Simulation summary

HSE06 predicts that Ba2La2Cu2Se3S3 (space group P-1) (superlattice with 2/2 periodicity) has an avg. NN distance (Se) of 2.662 Å.

HSE06 gives Li3AgH4Se2S2 (space group P2) (superlattice with 2/2 periodicity) an avg. NN distance (Se) of 1.467 Å and an avg. NN distance (S) of 1.343 Å.